| compound | case | functional | remark | result |
|---|---|---|---|---|
| an O vacancy in amorphous Ga-Zn oxide (Ga:Zn = 1:5) | 150-atom sample no. 7 | HSE06 + transition-state theory with r²SCAN prefactors | a learned potential made the glass; not checked against measurements; corrected for the glass's own relaxation | log10 defect diffusivity (cm²/s), 100 °C, E$_{F}$ at conduction band minimum, trapping at q = 0 -22.5; log10 defect diffusivity (cm²/s), 200 °C, E$_{F}$ at conduction band minimum, trapping at q = 0 -18.1; log10 defect diffusivity (cm²/s), 300 °C, E$_{F}$ at conduction band minimum, trapping at q = 0 -15.2; log10 defect diffusivity (cm²/s), 400 °C, E$_{F}$ at conduction band minimum, trapping at q = 0 -13.1 |
| protolytic elimination of HCl from Pt(CH$_{3}$O)Cl(CO)$_{2}$ + CH$_{3}$OH to form Pt(CH$_{3}$O)$_{2}$(CO)$_{2}$ in the gas phase | - | PBE0-D3(BJ)//ωB97X-D3(BJ) | the same calculation in ωB97M-V missed its lab check on activation energies; a lower saddle may exist | enthalpy change at 298 K from the separated reactants to the singlet activated complex of step 1 of 2 51.7 kJ mol⁻¹ |